Simulation summary

When MgSrZn in No. 14 is calculated with DFT-r2SCAN, the width of the hyperbolic region is 0.00 eV and the avg. Im ε_inter for λ from 800 to 2500 nm is 44.
We ran DFT-r2SCAN on AlGaPtSc in No. 36 and found that its avg. Bader vol. (Sc) is 11.5 Å3, its avg. Bader vol. (Pt) is 29.5 Å3, its avg. Bader vol. (Ga) is 18.2 Å3 and its avg. Bader vol. (Al) is 8.9 Å3.
When Ba(O2)2 in P21/c is calculated with DFT-r2SCAN, the magnetization M is 0.40 μ_B/atom.
We ran DFT-r2SCAN on CrIrTi2 in No. 123 and found that its imaginary part of the dielectric constant due to interband transitions at 0.5 eV is 28, its imaginary part of the dielectric constant due to interband transitions at 0.75 eV is 25, its imaginary part of the dielectric constant due to interband transitions at 1 eV is 28, its imaginary part of the dielectric constant due to interband transitions at 1.25 eV is 29, its imaginary part of the dielectric constant due to interband transitions at 1.5 eV is 31 and its imaginary part of the dielectric constant due to interband transitions at 2 eV is 30.
We ran DFT-r2SCAN on AsF6In in No. 148 and found that its per-atom electron population of the occupied As(4p) states is 0.9, its centroid of the occupied As 4p PDOS (E_VBM = 0) is -6.99 eV, its per-atom electron population of the occupied F(2p) states is 5.5 and its centroid of the occupied F 2p PDOS (E_VBM = 0) is -4.17 eV.
When NpS6Sr2Y in No. 14 is calculated with r²SCAN+rVV10, the formation energy is -2.10 eV/atom.
When Cs2O12Pu3Y in No. 12 is calculated with r²SCAN shifted to the HSE06 gap, the static refractive index n(0) is 2.14, the optical permittivity ε_opt is 4.59, the refractive index at 589 nm is 2.40, the long-wavelength Δn is 0.196, the birefringence value (Δn) at λ = 589 nm is 0.552 and the direct absorption edge (α = 1 μm⁻¹) is 2.30 eV.
When SrAl2S4 in I422 is calculated with DFT-r2SCAN, the hydrostatic pressure coefficient of the energy gap is -9.1 meV/GPa, the calculated band gap volume deformation potential is 0.35 eV, the calculated slope of the minimum direct gap vs. ln(V/V0) is 0.84 eV and the bulk modulus B is 37.9 GPa.
When KO3Ru in No. 148 is calculated with r²SCAN shifted to the HSE06 gap, the static refractive index n(0) is 2.43, the optical permittivity ε_opt is 5.92, the refractive index at 589 nm is 2.86, the long-wavelength Δn is 0.539, the birefringence value (Δn) at λ = 589 nm is 0.874 and the direct absorption edge (α = 1 μm⁻¹) is 2.22 eV.
When ErF6V in No. 225 is calculated with r²SCAN+U, the formation energy is -3.82 eV/atom.
When C2Cr6N in No. 162 is calculated with DFT-r2SCAN, the max. atomic-sphere spin moment ms is 1.67 μ_B.
We ran DFT-r2SCAN on Au2InPd8 in No. 12 and found that its imaginary part of the dielectric constant due to interband transitions at 3 eV is 10 and its imaginary part of the dielectric constant due to interband transitions at 5 eV is 5.3.
When GeN2OSi in No. 4 is calculated with DFT-r2SCAN, the me* (DOS) is 0.42 mₑ, the effective DOS Nc (T = 300 K) is 6.9e+18 per cm³, the gap to the next-higher conduction band is 1.53 eV, the mh is 4.0 mₑ, the mh* (DOS) is 7.3 mₑ and the valence band effective density of states Nv at room temperature is 4.9e+20 per cm³.
We ran DFT-r2SCAN on Au2CuV in No. 123 and found that its ρ × λ (worst axis) is 17.5 ×10⁻¹⁶ Ω m².
We ran r²SCAN+rVV10 shifted to the HSE06 gap on LiPu2Rb3S6 in No. 12 and found that its calculated energy difference ΔE (absorption onset minus band gap) is 0.20 eV, its direct absorption edge (α = 10 μm⁻¹) is 2.14 eV, its direct absorption coefficient at 589 nm is 7.8 per μm and its photovoltaic efficiency limit of a 0.5 μm film from direct optical transitions is 23.1 %.
When Br12Pb5Sn in No. 12 is calculated with r²SCAN shifted to the HSE06 gap + SOC, the refractive index along c* at a wavelength of 589 nm is 2.34, the index of refraction along a at a wavelength of 589 nm is 2.46 and the refractive index for 589 nm light polarised parallel to the b-axis is 2.46.